Calculated properties

* AuGeLi in No. 194: r²SCAN ρ0λ averaged over transport directions 11.77 10⁻¹⁶ Ω m², ab-plane ρ × λ 13.32 10⁻¹⁶ Ω m², c-axis resistivity scaling figure of merit (ρ0λ) 9.543 10⁻¹⁶ Ω m², ν (Hill average) 0.372, longitudinal sound velocity vl (polycrystalline) 3.320 km/s, shear sound speed (polycrystalline) 1.500 km/s
* AsMo2P in No. 187: GGA-PBEsol ρ0λ averaged over transport directions 11.16 10⁻¹⁶ Ω m², ab-plane ρ × λ 12.77 10⁻¹⁶ Ω m², c-axis resistivity scaling figure of merit (ρ0λ) 8.922 10⁻¹⁶ Ω m², ν (Hill average) 0.254, longitudinal sound velocity vl (polycrystalline) 6.874 km/s, shear sound speed (polycrystalline) 3.945 km/s
* MoTaW2 in P4/mmm: r²SCAN ρ0λ averaged over transport directions 10.47 10⁻¹⁶ Ω m², ab-plane ρ × λ 10.67 10⁻¹⁶ Ω m², c-axis resistivity scaling figure of merit (ρ0λ) 10.08 10⁻¹⁶ Ω m², ν (Hill average) 0.306, longitudinal sound velocity vl (polycrystalline) 5.198 km/s, shear sound speed (polycrystalline) 2.749 km/s
* TaWC in P3m1: r²SCAN ρ0λ averaged over transport directions 11.01 10⁻¹⁶ Ω m², ab-plane ρ × λ 11.63 10⁻¹⁶ Ω m², c-axis resistivity scaling figure of merit (ρ0λ) 9.946 10⁻¹⁶ Ω m², ν (Hill average) 0.257, longitudinal sound velocity vl (polycrystalline) 5.778 km/s, shear sound speed (polycrystalline) 3.305 km/s